Simulation summary

compound & symmetry & case & theory & remark & result \\
\hline
Pb$_5$SSe$_3$Te & Cm & neutral vacancy on the lead sublattice (V$_\text{Pb}$) (next to 2 S, 3 Se and 1 Te), 30-atom cell, from the pure elements & hybrid DFT (HSE06) & doubtful: it includes the strain energy of another functional's geometry & energy of formation 2.6 eV \\
Zr$_6$CO$_2$ & - & thin (10$\bar{1}$0)-oriented layer, about 15 Å thick (on the ordered crystal's own axes), with S for the outermost O & DFT (PBEsol) & - & density of states N(E) averaged over approximately E$_F$ ± 0.2 eV 0.879 states/eV per atom \\
MgY$_4$Ga$_3$ & P4/mmm & neutral vacancy on the gallium sublattice (V$_\text{Ga}$) (site 2 of 3), 32-atom cell & r2SCAN-L & - & density of states N(E) averaged over approximately E$_F$ ± 0.4 eV 0.686 states/eV per atom \\
Hg$_2$Zn$_3$Se$_3$STe & Pm & - & DFT (PBEsol) & - & E$_{form}$ -0.4 eV/atom \\
Y3ZrO & R-3m & Hf substituting for Zr, 1 in 7 & r2SCAN+D3(BJ)-ATM & - & density of states N(E) averaged over approximately E$_F$ ± 0.4 eV 1.126 states/eV per atom \\
PbCd$_3$Se$_2$S$_2$ & Cm & - & N12 & - & polycrystalline transverse sound velocity 1.348 km s⁻¹; Debye temperature from elastic constants 148.7 K \\
BaPdP & P2$_1$3 & neutral vacancy on the phosphorus sublattice (V$_\text{P}$), 24-atom cell & DFT (r2SCAN) & - & avg. 1NN radial relaxation around the defect (+ outward, − inward) 0.334 Å; maximum atomic displacement in the host lattice 0.337 Å \\
Nb$_3$Au$_2$ & I4/mmm & molybdenum substituting for gold (Mo$_\text{Au}$), 1 in 10 & optB88-vdW & doubtful: it includes the strain energy of another functional's geometry & substitution energy E$_{sub}$ 1.3 eV \\
PbSn$_3$Te$_2$Se$_2$ & Cmmm & - & DFT (LDA) & - & E$_{form}$ -0.3 eV/atom \\
Cs$_2$K$_2$HgSb$_2$(11$\bar{2}$0) surface & R$\bar{3}$m & 9.1 Å film & hybrid DFT (HSE06) & - & electron affinity χ 2.1 eV \\
Ru3CuAl6 & Amm2 & (010) surface, 8.7 Å film & DFT (LDA) & - & density of states N(E) averaged over approximately E$_F$ ± 0.2 eV 0.426 states/eV per atom \\
Mn$_2$Co$_4$Ga$_2$C & - & thin (101)-oriented layer, about 8 Å thick (on the ordered crystal's own axes), with Ni for the outermost Co & DFT (PBEsol) & - & vacuum work function 4.8 eV \\
TaNbCrRu & - & thin (110)-oriented layer, about 11 Å thick, with V for the outermost Cr & DFT (r2SCAN) & doubtful & vacuum work function 4.6 eV \\
CrAl$_3$ & - & thin (0001)-oriented layer, about 9 Å thick, with In for the outermost Al & MS0 & - & density of states N(E) averaged over approximately E$_F$ ± 0.2 eV 0.528 states/eV per atom; degree of spin polarisation around E$_F$ -8.49 %; maximum local spin moment 3.239 μB \\
MgAl$_2$O$_4$ (magnesium aluminate) & Cmcm & iron substituting for magnesium (Fe$_\text{Mg}$), 1 in 6 & SCAN & - & total spin magnetic moment of the cell 4 μB; maximum local spin moment 3.631 μB \\
TaWSi & Pnma & neutral vacancy on the silicon sublattice (V$_\text{Si}$), 24-atom cell, from the pure elements & DFT (PBEsol) & - & energy of formation 2.6 eV \\